Computed values

intermetallic ScCu2Au in I4/mmm was studied in r²SCAN, where its unscreened free-electron (Drude) plasma energy equals 5.25 eV, its smallest eigenvalue of the unscreened plasma frequency tensor equals 4.03 eV, its lowest volume plasmon energy Ep equals 12.77 eV, its LSPR quality factor −ε′/ε″ (λ = 633 nm) equals 0.07, its solar absorptance at zero transmittance equals 44 % and its T_lum (film thickness 10 nm) equals 35 %.

Y4Pt3Si (yttrium platinum silicide) in Pmm2 was studied in r²SCAN, where its unscreened free-electron (Drude) plasma energy equals 3.44 eV, its smallest eigenvalue of the unscreened plasma frequency tensor equals 1.89 eV, its lowest volume plasmon energy Ep equals 13.63 eV, its solar absorptance at zero transmittance equals 45 %, its T_lum (film thickness 10 nm) equals 29 % and its bandwidth of hyperbolic dispersion equals 0.00 eV.

Within r²SCAN, intermetallic Sc2CuAgSn2 in P3m1 is found to have an unscreened free-electron (Drude) plasma energy of 1.88 eV, a smallest eigenvalue of the unscreened plasma frequency tensor of 1.33 eV, a lowest volume plasmon energy Ep of 13.24 eV, a solar absorptance at zero transmittance of 49 %, a T_lum (film thickness 10 nm) of 22 % and a bandwidth of hyperbolic dispersion of 0.00 eV.

TaNbP in Pnma was studied in r²SCAN, where its unscreened free-electron (Drude) plasma energy equals 4.22 eV, its smallest eigenvalue of the unscreened plasma frequency tensor equals 3.81 eV, its lowest volume plasmon energy Ep equals 21.67 eV, its LSPR quality factor −ε′/ε″ (λ = 633 nm) equals 0.02, its solar absorptance at zero transmittance equals 38 % and its T_lum (film thickness 10 nm) equals 20 %.

Within r²SCAN, Sr2PdPt3Sb4 in P-4m2 is found to have an unscreened free-electron (Drude) plasma energy of 4.06 eV, a smallest eigenvalue of the unscreened plasma frequency tensor of 3.01 eV, a lowest volume plasmon energy Ep of 13.65 eV, a LSPR quality factor −ε′/ε″ (λ = 633 nm) of 0.48, a solar absorptance at zero transmittance of 42 % and a T_lum (film thickness 10 nm) of 46 %.

intermetallic Ga3Sn4 in C2/m was studied in r²SCAN, where its unscreened free-electron (Drude) plasma energy equals 9.45 eV, its smallest eigenvalue of the unscreened plasma frequency tensor equals 9.39 eV, its lowest volume plasmon energy Ep equals 13.70 eV, its LSPR quality factor −ε′/ε″ (λ = 633 nm) equals 2.8, its solar absorptance at zero transmittance equals 10 % and its T_lum (film thickness 10 nm) equals 13 %.

Sc4Sb3P in Cmmm was studied in r²SCAN, where its unscreened free-electron (Drude) plasma energy equals 2.49 eV, its smallest eigenvalue of the unscreened plasma frequency tensor equals 2.33 eV, its lowest volume plasmon energy Ep equals 15.98 eV, its solar absorptance at zero transmittance equals 56 %, its T_lum (film thickness 10 nm) equals 34 % and its bandwidth of hyperbolic dispersion equals 0.00 eV.

Sc3IrGa2AlGe2 in Amm2 was studied in r²SCAN, where its unscreened free-electron (Drude) plasma energy equals 2.83 eV, its smallest eigenvalue of the unscreened plasma frequency tensor equals 2.69 eV, its lowest volume plasmon energy Ep equals 16.32 eV, its solar absorptance at zero transmittance equals 52 %, its T_lum (film thickness 10 nm) equals 21 % and its bandwidth of hyperbolic dispersion equals 0.00 eV.

YCuSi (yttrium copper silicide) in P-6m2 was studied in r²SCAN, where its unscreened free-electron (Drude) plasma energy equals 4.34 eV, its smallest eigenvalue of the unscreened plasma frequency tensor equals 3.59 eV, its lowest volume plasmon energy Ep equals 15.01 eV, its LSPR quality factor −ε′/ε″ (λ = 633 nm) equals 0.87, its solar absorptance at zero transmittance equals 44 % and its T_lum (film thickness 10 nm) equals 56 %.

V6CoAs (vanadium cobalt arsenide) in Pm-3 was studied in r²SCAN, where its unscreened free-electron (Drude) plasma energy equals 2.90 eV, its lowest volume plasmon energy Ep equals 20.89 eV, its LSPR quality factor −ε′/ε″ (λ = 633 nm) equals 0.21, its solar absorptance at zero transmittance equals 34 %, its T_lum (film thickness 10 nm) equals 13 % and its average interband contribution to Im(ε) in the 800–2500 nm range equals 63.

Zr2Ni2Pd2InAl in P-4m2 was studied in r²SCAN, where its unscreened free-electron (Drude) plasma energy equals 4.15 eV, its lowest volume plasmon energy Ep equals 14.13 eV, its solar absorptance at zero transmittance equals 47 %, its T_lum (film thickness 10 nm) equals 30 %, its bandwidth of hyperbolic dispersion equals 0.00 eV and its average interband contribution to Im(ε) in the 800–2500 nm range equals 30.

Within r²SCAN, intermetallic NbRuIrPt in Pmmm is found to have an unscreened free-electron (Drude) plasma energy of 5.56 eV, a smallest eigenvalue of the unscreened plasma frequency tensor of 5.11 eV, a lowest volume plasmon energy Ep of 13.23 eV, a solar absorptance at zero transmittance of 37 %, a T_lum (film thickness 10 nm) of 8 % and a bandwidth of hyperbolic dispersion of 0.00 eV.